compound, symmetry, functional, remark, energy of mixing from Ti3Ir and Ti3Sb in the Pm-3n structure [meV/atom]
Ir1 Sb1 Ti6, "Pm-3, cubic", WC, doubtful: it includes the strain energy of another functional's geometry, 4.626